Calculated properties

Formula & Space group & Case & Method & Remark & Result \\
\hline
AgTlBi2O7 & I-4m2 & at 2.5 GPa & r2SCAN meta-GGA & - & DOS within ~0.4 eV of EF 0.278 states/eV per atom \\
WMo₂N₃ (tungsten molybdenum nitride) & P6̄m2, hexagonal & - & DFT (PBE) & - & DOS within ~0.4 eV of EF 0.469 states/eV per atom \\
Nb₅N₆ (niobium nitride) & P6₃/mcm, hexagonal & +3.6% uniaxial deformation along [112̄0] & DFT (PBE) & doubtful & DOS within ~0.4 eV of EF 0.289 states/eV per atom \\
GaSb₂ (gallium antimonide) & Pa3̄, cubic & - & r2SCAN meta-GGA & doubtful & DOS within ~0.4 eV of EF 0.564 states/eV per atom \\
silver gallium ditelluride & I4/mcm, tetragonal & - & DFT (PBEsol) & - & DOS within ~0.4 eV of EF 0.272 states/eV per atom \\
tungsten(IV) oxide & P2₁/c, monoclinic & - & DFT (PBE) & - & DOS within ~0.4 eV of EF 0.237 states/eV per atom \\
Nb₂WHfO₈ (niobium tungsten hafnium oxide) & C2/m, monoclinic & in the Nb₂WVO₈ lattice & PBE+U & - & DOS within ~0.4 eV of EF 0.495 states/eV per atom \\
Ge₈Si₇C & Cm, monoclinic & 6 GPa & DFT (PBEsol) & - & DOS within ~0.4 eV of EF 0.083 states/eV per atom \\
W5Mo2C7 & Cm & +3.6% uniaxial strain along [001] & DFT (PBE) & - & DOS within ~0.4 eV of EF 0.184 states/eV per atom; strain energy Es 25.26 meV atom⁻¹; longitudinal stress in uniaxial tension (+) or compression (−) 20.93 GPa \\
Sr₅Si₃ (strontium silicide) & I4/mcm, tetragonal & (001) in-plane biaxial strain of +1.5%, no out-of-plane cell relaxation & DFT (PBE) & doubtful & DOS within ~0.4 eV of EF 0.485 states/eV per atom \\
Ti₄Pt₃NiSi₈ (titanium platinum nickel silicide) & Pm, monoclinic & +1% uniaxial deformation along [001] & r2SCAN meta-GGA & - & DOS within ~0.4 eV of EF 0.527 states/eV per atom \\
Co-Al compound Co₁₅Al₄ & P4/mmm, tetragonal & (001)-plane biaxial strain: -3% & DFT (PBEsol) & - & DOS within ~0.4 eV of EF 1.438 states/eV per atom; spin polarization near the Fermi level -64.68 %; largest atomic spin magnetic moment 1.799 Bohr magnetons; strain energy Es 4.589 meV atom⁻¹; mean biaxial stress (tension positive) -2.848 GPa \\
Co-Ag-Au compound Co₅Ag₆Au & P3m1, trigonal & - & BLYP & - & DOS within ~0.4 eV of EF 0.804 states/eV per atom; spin polarization near the Fermi level -64.00 %; largest atomic spin magnetic moment 1.790 Bohr magnetons \\
NbReP (niobium rhenium phosphide) & Pnma, orthorhombic & - & DFT (PBE) & - & DOS within ~0.4 eV of EF 0.712 states/eV per atom \\
HfMo₅CN₅ & P3m1, trigonal & - & BLYP & - & DOS within ~0.4 eV of EF 0.418 states/eV per atom \\
L10 IrMn & - & (110)-plane biaxial strain: +2.4% & DFT (PBE) & - & DOS within ~0.4 eV of EF 1.128 states/eV per atom; largest atomic spin magnetic moment 2.542 Bohr magnetons; strain energy Es 18.54 meV atom⁻¹; mean biaxial stress (tension positive) 8.925 GPa \\
WNb₃S₈ (tungsten niobium sulfide) & P6̄m2, hexagonal & (0001)-plane biaxial strain: -1% & r2SCAN meta-GGA & doubtful & DOS within ~0.4 eV of EF 0.495 states/eV per atom \\
SrLaC₁₂ (strontium lanthanum carbide) & P4/mmm, tetragonal & - & rev-vdW-DF2 & - & DOS within ~0.4 eV of EF 0.645 states/eV per atom \\
Ru-Co-Al compound Ru₅Co₃Al₈ & Pmmm, orthorhombic & +1.12% [010]/[001] shear strain & DFT (PBEsol) & - & DOS within ~0.4 eV of EF 0.613 states/eV per atom; strain energy Es 0.648 meV atom⁻¹; τ_shear 1.495 GPa \\
WReS₂Se₂ & P3m1, trigonal & - & PBE+D3(BJ) & - & DOS within ~0.4 eV of EF 0.405 states/eV per atom \\
RuIr₂NbO₈ (ruthenium iridium niobium oxide) & Cmm2, orthorhombic & - & DFT (PBE) & - & DOS within ~0.4 eV of EF 0.432 states/eV per atom; spin polarization near the Fermi level -3.16 %; largest atomic spin magnetic moment 0.329 Bohr magnetons \\
KW₂Se₄ (potassium tungsten selenide) & Fd3̄m, cubic & 3 GPa & DFT (PBEsol) & - & DOS within ~0.4 eV of EF 1.273 states/eV per atom \\
PtSSe & P3m1, trigonal & P3m1 site ordering, fraction of unlike pairs = 60% & rev-vdW-DF2 & doubtful: it relaxed to a cell whose proportions differ from the given one's by over 8% & DOS within ~0.4 eV of EF 0.171 states/eV per atom \\
Ta-Cr compound TaCr₂ & P6₃/mmc, hexagonal & - & SCAN & - & DOS within ~0.4 eV of EF 0.923 states/eV per atom \\
Ru-Ni-Cu-Al compound RuNiCuAl₃ & Cmcm, orthorhombic & - & r2SCAN meta-GGA & - & DOS within ~0.4 eV of EF 0.421 states/eV per atom \\
WMo6C7 & Cm & -1% biaxial strain in the (100) plane & revPBE & - & DOS within ~0.4 eV of EF 0.216 states/eV per atom \\
TaWMo₂Se₈ (tantalum tungsten molybdenum selenide) & Cm, monoclinic & +2.25% strain along [010], no Poisson relaxation & DFT-LDA & doubtful & DOS within ~0.4 eV of EF 0.265 states/eV per atom \\
TaMo3S8 & Imm2 & -0.75% biaxial strain in the (010) plane & r2SCAN+D3(BJ) & - & DOS within ~0.4 eV of EF 0.251 states/eV per atom; strain energy Es 2.003 meV atom⁻¹; mean biaxial stress (tension positive) -2.164 GPa \\
CuRh₂Se₄ (copper rhodium selenide) & Fd3̄m, cubic & (110)-plane biaxial strain: +1% & DFT (PBE) & doubtful: the average over energy may be far from the value at the Fermi level itself, and can even change the other way & DOS within ~0.4 eV of EF 0.444 states/eV per atom \\
Mo3ReS7Se & P3m1 & +2% biaxial strain in the (0001) plane & PBE+D3(BJ) & doubtful & DOS within ~0.4 eV of EF 0.266 states/eV per atom; spin polarization near the Fermi level 18.17 % \\
WMo₂ReS₈ (tungsten molybdenum rhenium sulfide) & Cm, monoclinic & -4.5% strain along [010], no Poisson relaxation & GFN1-xTB (tight binding) & doubtful: it relaxed to a cell whose proportions differ from the given one's by over 8% & DOS within ~0.4 eV of EF 0.237 states/eV per atom; strain energy Es 16.50 meV atom⁻¹; longitudinal stress in uniaxial tension (+) or compression (−) -6.551 GPa \\
HfNbRu₂O₈ (hafnium niobium ruthenium oxide) & C2/m, monoclinic & - & DFT (PBE) & - & DOS within ~0.4 eV of EF 0.578 states/eV per atom; spin polarization near the Fermi level -36.50 %; largest atomic spin magnetic moment 0.693 Bohr magnetons \\